First-principles data

* WSO6, nanosheet: DFT (r2SCAN) (remark: doubtful) electron work function 9.57 eV
* NaFeClBr3 [No. 1], lattice parameters set to AgFeClBr3 values: DFT (PBEsol) average nearest-neighbor distance 2.325 Å, average Na-site bond length (4 nearest neighbors) 2.757 Å